According to HSE, the (11-20) facet of UCu2P2 (uranium copper phosphide) [P-3m1] (5.8-Å-thick slab) has a net moment of 0.40 μB per atom.
According to r2SCAN+rVV10, FeZn intermetallic [P4/mmm] has a net moment of 1.26 μB per atom.
According to MS0, the (1 1 0) facet of Zr5RuFe4 intermetallic [P4/mmm] (8.9-Å-thick slab) has a net moment of 0.23 μB per atom.
According to HSE, CrIn2TeO8 [Cmmm] has a net moment of 0.17 μB per atom.
At the r2SCAN-L level, Np2Pt2In [P4/mbm] shows a net moment of 1.45 μB per atom.
At the GGA-PBEsol level, manganese carbonate [P2/c] (remark: not the ground state) shows a net moment of 1.00 μB per atom.
At the GAM level, the (1 1 0) facet of MnFe3 intermetallic [P4/mmm] (5.9-Å-thick slab) shows a net moment of 2.92 μB per atom.
According to r²SCAN, BaRu2O8 [C2/m] has a net moment of 0.18 μB per atom.
At the TASK level, Er2Zr2O7 (erbium zirconium oxide) [C2/m] shows a net moment of 0.55 μB per atom.
According to r²SCAN, the (1 1 0) facet of Ti2V2GaS8 (titanium vanadium gallium sulfide) [Imm2] (9.7-Å-thick slab) has a net moment of 0.38 μB per atom.
At the r²SCAN level, the (010) surface of Ca2FeMoO6 [P21/c] (5.5 Å film) shows a net moment of 0.40 μB per atom.
According to HSE, MnFe5Ni4 [P4mm] has a net moment of 2.08 μB per atom.